Simulation summary

We ran VASP (PBE) on TaC/2.5 nm HfO₂/0.5 nm SiO₂ (O plane: 3 N, contact plane: 1 Mo + 3 Ru) and found that its VGS(th) is 0.540 V, its log₁₀ of the leakage current density through the gate stack is -7.33 A/cm² and its effective work function (EWF) is 4.74 eV.